Calculated properties

| Formula | Symmetry | System | Method | Remark | Result |
|---|---|---|---|---|---|
| HgZn3S2Te2 | P3m1 | -1.5% biaxial strain in the (0001) plane, other dimensions held | GGA-PBEsol | - | ⟨d$_{NN}$⟩ 2.435 Å; shortest Hg–neighbor distance in the first coordination shell 2.477 Å; maximum distance from Hg to its first-shell neighbors 2.738 Å |
| Cd$_6$ZnS$_7$ | I-4m2 | - | DFT-LDA | - | CBM effective mass 0.11 m₀ |
| GeSi$_3$O$_8$ | C2 | +1.2% (001) biaxial strain | r2SCAN meta-GGA | - | CBM effective mass 0.59 m₀ |
| SnSi2O6 | C2 | -2.4% biaxial strain in the (001) plane | GGA-PBE | doubtful | harmonic average of the effective mass of holes over crystal directions 3.361 m₀ |
| Hf$_2$V$_2$GeSi | P4mm | - | SevenNet-l3i5 (machine-learned potential) | - | formation energy per atom -0.69 eV per atom |
| wolframite-type MnWO₄ | - | +4.5% biaxial strain parallel to (100), zero out-of-plane strain | GGA-PBE | - | calculated band gap 1.18 eV |
| O1-NiO$_2$ | - | +1.5% (0001) biaxial strain | DFT-LDA | doubtful | average high-frequency dielectric constant 14.69 |
| PbCd$_2$SeTe$_2$ | Imm2 | - | GGA-PBEsol | - | CBM effective mass 0.32 m₀ |